Simulation summary

1. the gas-phase reaction Sn(OMe)4 + H2O → Sn(OH)(OMe)3 + MeOH: ωB97M-V//PBE0-D3(BJ) (remark: not checked against measurements) reaction enthalpy at 298 K -2.1 kJ/mol, Gibbs energy of reaction at 298 K and 1 bar -10 kJ/mol, Gibbs energy of reaction at 500 K and 1 bar -17 kJ/mol, Gibbs energy of reaction at 700 K and 1 bar -25 kJ/mol
2. gas-phase reaction Sn(NMe2)4 + H2S → Sn(NMe2)3(SH) + HNMe2: ωB97M-V//PBE0-D3(BJ) (remark: not checked against measurements) reaction enthalpy at 298 K -60.8 kJ/mol, Gibbs energy of reaction at 298 K and 1 bar -74 kJ/mol, Gibbs energy of reaction at 500 K and 1 bar -83 kJ/mol, Gibbs energy of reaction at 700 K and 1 bar -92 kJ/mol
3. the gas-phase reaction B(NEt2)3 + HF → BF(NEt2)2 + HNEt2: ωB97M(2)//PBE0-D3(BJ) (remark: not checked against measurements) reaction enthalpy at 298 K -69.3 kJ/mol
4. the gas-phase reaction SiH2Br2 → SiH2Br + Br: RPBE//PBE0-D3(BJ) (remark: not checked against measurements) reaction enthalpy at 298 K 346.0 kJ/mol
5. the gas-phase reaction BCl3 + NH3 → BCl2(NH2) + HCl: ωB97M(2)//PBE0-D3(BJ) (remark: not checked against measurements) reaction enthalpy at 298 K -53.7 kJ/mol
6. the gas-phase reaction Ir(CH2CHCHCH2)Cp → Ir(CH2CHCHCH)Cp + H: RPBE//PBE0-D3(BJ) (remark: not checked against measurements) reaction enthalpy at 298 K 379.1 kJ/mol
7. gas-phase reaction WO2Br → WOBr + O: CCSD(T)//PBE0-D3(BJ) (remark: not checked against measurements) reaction enthalpy at 298 K 683.3 kJ/mol
8. gas-phase reaction Ti(iPr)Cl3 → TiHCl3 + propene: r²SCAN-D4//PBE0-D3(BJ) (remark: not checked against measurements) reaction enthalpy at 298 K 148.7 kJ/mol
9. the gas-phase reaction La(NMe2)3 + NH3 → La(NH2)(NMe2)2 + HNMe2: CCSD(T)//PBE0-D3(BJ) (remark: not checked against measurements) reaction enthalpy at 298 K 4.7 kJ/mol
10. gas-phase reaction Rh(allyl)(chd) + H2 → RhH(chd) + propene, chd: 1,3-cyclohexadiene: PBE0-D3(BJ) (remark: not checked against measurements) reaction enthalpy at 298 K 115.4 kJ/mol, reaction entropy at 298 K and 1 bar 74 J/(mol K)
11. metathesis reaction NbF₅ + BH₃ → NbHF₄ + BH₂F in the gas phase: ωB97M-V//ωB97X-D3(BJ) (remark: not checked against measurements) reaction enthalpy at 298 K 9.1 kJ/mol, Gibbs energy of reaction at 100 °C and 1 bar 0.1 kJ/mol, Gibbs energy of reaction at 200 °C and 1 bar -2.4 kJ/mol, Gibbs energy of reaction at 300 °C and 1 bar -4.7 kJ/mol, Gibbs energy of reaction at 400 °C and 1 bar -7.0 kJ/mol
12. the gas-phase reaction Hf(CH3O)3Cp + Si(OH)2(OSiH3)2 → Hf(OSi(OH)(OSiH3)2)(CH3O)2Cp + CH3OH, second reactant: a molecular model of a geminal silanol; surface modeled: silica: PW6B95-D3(BJ)//ωB97X-D3(BJ) (remark: not checked against measurements) reaction enthalpy at 298 K -42.3 kJ/mol